First-principles data

r²SCAN molecular dynamics predicts that the recoil ejection of HfF5 from the surface of rearranged form of amorphous HfO2 with F, then modified (added HF: 6.7 per nm²) (outward-normal kick to the whole HfF5 group incl. shared ligands, 2 Hf-F and 3 F-Hf bonds to the surface, Hf 1.62 Å below the highest atom, 1.19 nm² cell, 0 K, single trajectory at 12.83 eV recoil) (remark: may be off, as the trajectory didn't conserve energy well; a learned potential made the glass) has a highest force resisting detachment of HfF5 from the surface of 5.31 eV/Å, an increase in HfF5 height at maximum force F_max of 0.43 angstrom, a θ of ejected HfF5 (from the normal, on clearing the surface) of 5 degrees, a lateral kinetic energy of HfF5 as it clears the surface of 0.05 eV, an internal kinetic energy E_kin,int of HfF5 on clearing the surface of 0.51 eV and a substrate kinetic energy as HfF5 escapes from the surface of 1.09 eV.